Simulation summary

According to GGA-PBEsol, the Al2CTe(11-20) surface (R3m) (9.2 Å thick) (remark: doubtful: it includes the strain energy of another functional's geometry) has a surface formation energy of 0.54 J/m².
At the Stillinger-Weber (force field) level, the Zn3S2Se(010) surface (Imm2) (17.3 Å thick) shows a surface formation energy of 1.14 J/m².
At the SevenNet-l3i5 (machine-learned potential) level, the Zr2Co2PSb(11-20) surface (R3m) (8.3 Å thick) shows a surface formation energy of 1.51 J/m².
At the PET-OMAD-S (machine-learned potential) level, the (110) surface of LiPd2Sn (Fm-3m) (4.5 Å film) shows a surface formation energy of 0.95 J/m².
According to GGA-PBEsol, the (001) surface of RhO2 (P42/mnm) (7.8 Å film) (remark: doubtful: it includes the strain energy of another functional's geometry) has a surface formation energy of 2.27 J/m².
According to PET-OMat-S (machine-learned potential), the (11-20) surface of Ni2Cu5 (R-3m) (6.3 Å film) has a surface formation energy of 1.94 J/m².
At the DFT-LDA level, the (010) surface of Pt2GeSi (Pmc21) (18.3 Å film) (remark: doubtful: it includes the strain energy of another functional's geometry) shows a surface formation energy of 2.18 J/m².
At the WC level, the magnesium oxide(001) surface (6.3 Å thick) (remark: doubtful: it includes the strain energy of another functional's geometry) shows a surface formation energy of 0.97 J/m². In the lab, it shows a surface energy of 1.15 J/m² (rock-salt, (001) face).
At the GGA-PBE level, the ZnAuGe2(100) surface (Pmn21) (8.0 Å thick) shows a surface formation energy of 0.35 J/m².
According to GGA-PBE, the (100) surface of CoCuAl (I4mm) (5.7 Å film) has a surface formation energy of 2.03 J/m².
According to optB86b-vdW, the CaCl2-type calcium bromide(001) surface (10.8 Å thick) (remark: doubtful: it includes the strain energy of another functional's geometry) has a surface formation energy of 0.48 J/m².
According to GGA-PBEsol, the Fe3Sn(110) surface (Fm-3m) (8.4 Å thick) has a surface formation energy of 1.72 J/m².
According to GGA-PBEsol, the (010) surface of FeNiB2 (Pmn21) (10.2 Å film) (remark: doubtful) has a surface formation energy of 2.84 J/m².
At the optB88-vdW level, the dhcp palladium(0001) surface (P63/mmc) (6.8 Å thick) shows a surface formation energy of 1.59 J/m². When Pd (fcc, Fm-3m) is measured, the mean surface energy is 2.1 J/m².
According to EAM (force field), the hexagonal close-packed aluminum(10-10) surface (4.9 Å thick) has a surface formation energy of 0.90 J/m². Measurements on Al (Fm-3m) find a mean surface energy of 1.14 J/m² (in ultra high vacuum or helium).
At the WC level, the GST124(10-11) surface (R-3m) (7.3 Å thick) (remark: doubtful: it includes the strain energy of another functional's geometry) shows a surface formation energy of 0.38 J/m².
According to GGA-PBEsol, the ScCu3(100) surface (I4/mmm) (7.9 Å thick) (remark: doubtful: it includes the strain energy of another functional's geometry) has a surface formation energy of 1.56 J/m².
According to vdW-DF-cx, the W3MoSi8(010) surface (Immm) (7.9 Å thick) (remark: doubtful: it includes the strain energy of another functional's geometry) has a surface formation energy of 2.84 J/m².
At the PET-MAD-S 1.6 (machine-learned potential) level, the GaAlP2(11-20) surface (P3m1) (3.9 Å thick) shows a surface formation energy of 0.72 J/m².
According to GGA-PBE, the Mn3Zn2Al(110) surface (P4/mmm) (5.8 Å thick) has a surface formation energy of 1.64 J/m².
According to MACE-MPA-0 (machine-learned potential), the InAlPAs(11-20) surface (R3m) (8.2 Å thick) has a surface formation energy of 0.49 J/m².
According to MACE-MPA-0 (machine-learned potential), the NaCl-type lanthanum antimonide(001) surface (16.1 Å thick) has a surface formation energy of 0.47 J/m².
At the MACE-MPA-0 (machine-learned potential) level, the Sr2HfSnO6(100) surface (I4/m) (8.7 Å thick) shows a surface formation energy of 1.19 J/m².
According to GGA-PBE, the WGeSi(110) surface (I4mm) (7.0 Å thick) has a surface formation energy of 1.91 J/m².